First-principles data

Calculations on CaFCl (P6₃/mmc) (+1.5% uniaxial strain along [1-100], other dimensions held) with PET-OMAD-S (machine-learned potential) yield a strain energy per atom of 1.351 meV per atom and a tension-positive uniaxial stress of 1.621 GPa. Calculations on Ge7Si5 (Cm) (-1.2% biaxial strain in the (001) plane) with PET-OMat-S (machine-learned potential) yield a strain energy per atom of 2.974 meV per atom and a half-trace of the in-plane stress tensor (compression negative) of -1.810 GPa. Calculations on Ba₃Ti₂SnO₉ (Cmm2) (+1.2% uniaxial strain along [010]) with PBEsol yield a strain energy per atom of 1.455 meV per atom and a tension-positive uniaxial stress of 3.116 GPa. Calculations on Mg₂PbSn₂S₅ (I4/mmm) (+2% biaxial strain in the (001) plane, other dimensions held) with PET-OMat-S (machine-learned potential) yield a strain energy per atom of 7.382 meV per atom and a half-trace of the in-plane stress tensor (compression negative) of 2.428 GPa. With rSCAN, we obtain for Sc2AlN3 (P-3m1) (+1% uniaxial strain along [1-100]) a strain energy per atom of 1.138 meV per atom and a tension-positive uniaxial stress of 3.717 GPa. Calculations on Cu₂ZnSnS₄ (I4̄) (+2% biaxial strain in the (001) plane) with PBE yield a strain energy per atom of 3.673 meV per atom and a half-trace of the in-plane stress tensor (compression negative) of 1.495 GPa. Calculations on In5AlN4P2 (Cm) (+1.2% uniaxial strain along [100]) with PBE yield a strain energy per atom of 0.870 meV per atom and a tension-positive uniaxial stress of 1.359 GPa. With PET-OMAD-S (machine-learned potential), we obtain for zincblende CdTe (+1.5% biaxial strain in the (001) plane) a strain energy per atom of 1.803 meV per atom and a half-trace of the in-plane stress tensor (compression negative) of 0.581 GPa.